First-principles data

According to DFT (PBE), tetragonal Cr2Mn2C in P4/mmm, no. 123 has a formation enthalpy of 0.1 eV per atom.

According to DFT-LDA, tetragonal ordered GeSe0.25Te0.75 in P4/mmm, no. 123 (remark: doubtful: it includes the strain energy of another functional's geometry) has a formation enthalpy of -0.1 eV per atom.